Simulation summary

## CuPb₂Sn in I4/mcm
DFT (r2SCAN) results
total magnetic moment per atom: 0.0 μ_B/atom